Computed values

bismuth tungsten oxide Bi6WO12 (space group R-3) / r2SCAN / softest optical mode frequency at q = 0 (negative if unstable): 63.79 cm-1 / mean clamped-ion dielectric constant: 6.026 / polarization-averaged long-wavelength refractive index: 2.455 / birefringence Δn (ne − no): 0.010
strontium nickel copper silicide SrNiCuSi (space group R3m) / PET-OMat-S (machine-learned potential) / softest optical mode frequency at q = 0 (negative if unstable): 78.05 cm-1
In3Ga2As2P3 (space group R3m) / r2SCAN / softest optical mode frequency at q = 0 (negative if unstable): 37.31 cm-1
Pt3Au2Cu (space group P-3m1), -0.5% uniaxial strain along [1-100] / SevenNet-l3i5 (machine-learned potential) / softest optical mode frequency at q = 0 (negative if unstable): 21.84 cm-1
IMgO6Tl (space group P312), under 16 GPa / r2SCAN / softest optical mode frequency at q = 0 (negative if unstable): 71.21 cm-1
barium molybdenum oxide Ba3MoO6 (space group C2/m) / PBEsol / softest optical mode frequency at q = 0 (negative if unstable): 57.15 cm-1 / mean clamped-ion dielectric constant: 4.949 / polarization-averaged long-wavelength refractive index: 2.225
Ti2GeSi2 (space group Immm) / PET-OMat-S (machine-learned potential) / softest optical mode frequency at q = 0 (negative if unstable): 108.1 cm-1
yttrium ruthenium indium carbide YRu2In2C (space group P4/mmm) / SevenNet-0 (machine-learned potential) / softest optical mode frequency at q = 0 (negative if unstable): -50.49 cm-1
B2Al4P5As (space group P3m1), +0.75% biaxial strain in the (0001) plane / CHGNet 0.3.0 (machine-learned potential) / softest optical mode frequency at q = 0 (negative if unstable): 23.82 cm-1
magnesium nitride Mg3N2 (space group P6_3/mmc), -2.25% isotropic strain within the (0001) plane / SevenNet-0 (machine-learned potential) / softest optical mode frequency at q = 0 (negative if unstable): 120.0 cm-1
LaCu2Si (space group R-3m) / MACE-MPA-0 (machine-learned potential) / softest optical mode frequency at q = 0 (negative if unstable): 77.05 cm-1
HfTa2WC4 (space group Pmm2) / PBEsol / softest optical mode frequency at q = 0 (negative if unstable): 60.01 cm-1
Sc-Hg-Ga compound Sc3HgGa2 (space group P4/mmm) / PBEsol / softest optical mode frequency at q = 0 (negative if unstable): 69.44 cm-1
Ba2SrMn2O8 (space group R-3m) / r2SCAN / softest optical mode frequency at q = 0 (negative if unstable): -55.28 cm-1
Ir-Ni compound Ir4Ni (space group R-3m), under biaxial strain of -3% in the (0001) plane, other dimensions fixed / PET-OMat-S (machine-learned potential) / softest optical mode frequency at q = 0 (negative if unstable): 69.89 cm-1
ordered In0.5Ga0.5As (space group P3m1) / PBEsol / softest optical mode frequency at q = 0 (negative if unstable): 44.09 cm-1 / lattice thermal conductivity at 300 K, averaged over x, y and z: 14.72 W/m-K / κL perpendicular to c at 300 K: 15.38 W/m-K / c-axis lattice thermal conductivity at 300 K: 13.40 W/m-K / κl,avg (300 K, no isotope scattering): 14.81 W/m-K; vs experiment: In0.5Ga0.5As (alloy, F-43m): thermal conductivity = 0.05 W/(cm K) (polycrystal, lattice part, minimum of the alloy series)